GFN1-xTB (tight binding) run on SnSi5C3Ge3 (P1, #1) finished: density of states within about 0.4 eV of the Fermi level = 0.209 states/eV per atom
DFT (LDA) run on MgO, slab cut parallel to the (001) plane, about 8 Å thick, with cadmium in place of the outermost magnesium finished: ionization potential = 3.21 eV
rev-vdW-DF2 run on Pd2Te2SeS (Pm, #6), I-on-Se substitution, 1/4 substitution finished: density of states within about 0.4 eV of the Fermi level = 0.462 states/eV per atom
PET-OMAD-S (machine-learned potential) run on Al6N3As2P (P31m, #157) finished: formation energy = -0.59 eV per atom
PET-MAD-S 1.6 (machine-learned potential) run on SnSi5C4Ge2 (P1), neutral Sn-on-Si antisite (site 1 of 5), 24-atom cell, from the pure elements finished: formation energy = 0.50 eV
DFT-PBE run on Ge2Si (C2/m), (100) surface, 5.9 Å film, hydrogen-capped finished: electron affinity = 3.04 eV
rev-vdW-DF2 run on Sn2Ge5Si (R3m, #160) finished: density of states within about 0.4 eV of the Fermi level = 0.084 states/eV per atom
DFT-PBE run on NbZrO4 (P-4m2, #115), neutral Zr vacancy defect, 24-atom supercell finished: mean outward shift of the defect site's first shell of neighbours = 0.337 Å, largest shift of a host atom = 0.351 Å